{"compound": "Ge vacancy with added 4 H near the interface of pseudomorphic Si0.5Ge0.5 on Si(001)", "system": "d_int = 3.5 Å (in Si0.5Ge0.5, from interface #1)", "method": "r²SCAN", "remark": "one site in one model; a nearby site is lower; a lower state of another sort isn't counted; not checked against measurements", "energy required to remove 4 H as free atoms, with the charge staying at 0 [eV]": 11.07, "E_b relative to 4 isolated H atoms (E_b > 0 if bound), E_F at the valence band maximum of Si0.5Ge0.5 [eV]": 11.07}
{"compound": "Si vacancy with 4 added H near the amorphous SiO2/amorphous InGaZnO4 interface", "system": "distance from interface 1 into the amorphous SiO2: 1.8 Å", "method": "HISS", "remark": "one site in one model; includes a wider rearrangement of the stack; not checked against measurements", "energy required to remove 4 H as free atoms, with the charge staying at +2 [eV]": 16.88, "energy required to remove 4 H as free atoms, with the charge staying at +1 [eV]": 17.51, "energy required to remove 4 H as free atoms, with the charge staying at 0 [eV]": 18.10, "energy required to remove 4 H as free atoms, with E_F at the VBM of amorphous InGaZnO4 [eV]": 16.88, "energy required to remove 4 H as free atoms, with E_F at the mid-gap of amorphous InGaZnO4 [eV]": 17.98}